Ta4Sn (space group R-3m) was studied in r2SCAN meta-GGA, where its E_form equals 0.0 eV per atom. GeSiS (space group P2221) was studied in r²SCAN+rVV10, where its E_form equals -0.3 eV per atom.